Calculated properties

Formula, Space group, Case, experimental value, Theory, Remark, Computed bandgap energy [eV]
monoclinic Al1 As2 Ga1 In2 P1 Sb1, "Cm, #8", -, -, HSE06, -, 0.67
cubic Hf1 In1 Li1 Pt1, "F-43m, #216", constrained to the LiHfPtAl lattice, -, DD-RSH-CAM, -, 1.46
trigonal In4 N3 Sb1, "P3m1, #156", -, -, HSE06, -, 0.00
triclinic Au2 Ge1 Hg1 S1 Se2 Te1, "P1, #1", constrained to the Ag2HgGeTeSSe2 lattice, -, HISS, doubtful: this method may have relaxed the cell to another structure than the given one, 1.76
rhombohedral Bi1 Cs1 S1 Te1, "R3m, #160", -, -, GW (G0W0@r²SCAN), -, 2.09
tetragonal C2 Mg1, "P42/mnm, #136", -, -, HSE06, -, 3.72
monoclinic Ba1 Cd4 N4 Sr1, "C2/m, #12", -, -, HSEsol, -, 0.60
cubic C1 In1 Zr3, "Pm-3m, #221", -, -, HSE03, -, 0.00
B2 VRu, -, +2% equibiaxial strain in (110), "unstrained VRu (CsCl type, Pm-3m): band gap 0 eV (a metal, no gap)", GW (G0W0@PBE), -, 0.00
tetragonal Mg6 Ni1 Pd4 Pt1, "I4/mmm, #139", uniaxial strain ε = +1.6% along [001], -, r²SCAN, -, 0.00
CdB2GeO6, R-3, on the lattice of MgB2GeO6, -, HSE06, -, 6.52
monoclinic Be3 Cd2 Mg1 Se6, "C2, #5", -, -, LDA, -, 1.90
tetragonal In1 Ru1 Zr2, "P4/mmm, #123", -, -, LDA, -, 0.00
orthorhombic Se3 Sn6 Te1, "Amm2, #38", -, -, HSE06, -, 0.00
Zn3InGaSe6, R3m, -, -, HSEsol, "doubtful: the cells may differ in a second way, such as a distortion that only some of them made, so their differences needn't come from the stated change", 0.00
tetragonal Ba1 F1 Mn1 P1, "P4/nmm, #129", -, -, LDA, -, 0.00
trigonal Ca2 F6 Zn1, "P-3m1, #164", -, -, DD-PBE0, -, 10.63
ferroelectric orthorhombic ZrO2, -, under +1.2% shear between [001] and [010], ZrO2 (phase not stated): band gap 5.8 eV (gate oxide), GGA-PBEsol, -, 3.85
tetragonal Cu1 O2 Sc1, "P-421m, #113", -, Cu1 O2 Sc1 (phase not stated): optical gap 3.3 eV, HSE06, -, 2.38
monoclinic Bi1 Cd3 Cl1 I2, "Pm, #6", -, -, HSE06, -, 0.65
α-GeS, -, under +1.5% shear between [010] and [100], unstrained GeS (Pnma): band gap 1.65 eV, LDA (VWN), -, 1.02
hexagonal Sc1 Si2, "P6/mmm, #191", constrained to the YSi2 lattice, -, LDA, -, 0.00
BaCo2F6, P-31m, "+2.4% uniaxial strain along [11-20], other dimensions held", -, GGA-PBEsol, -, 0.32
orthorhombic As4 Ge1 K4 Si1, "I222, #23", -, -, r²SCAN50, -, 3.76
trigonal Al1 As1 In2 P2, "P3m1, #156", -, -, N12, -, 1.28
Cs2Pb2O3, I213, -, -, GW (G0W0@r²SCAN), -, 2.73
rhombohedral Mg2 S1 Te1, "R3m, #160", -, -, HSE06, -, 2.32
tetragonal B1 Ca1 Cu2 Zn2, "P4/mmm, #123", constrained to the CaRu2Zn2B lattice, -, HISS, -, 0.00
monoclinic Br2 I2 Mo1 O1, "C2/m, #12", +0.75% equibiaxial strain in (001), -, LDA, -, 0.00
tetragonal Au3 Nb1 V2, "P4/mmm, #123", -, -, r²SCAN, -, 0.00
Ti3AlC, Pm-3m, +0.75% uniaxial strain along [110], -, HSE06, -, 0.00
stannite-type Cu2CdSnTe4, -, -, -, LC-ωPBE, doubtful, 4.76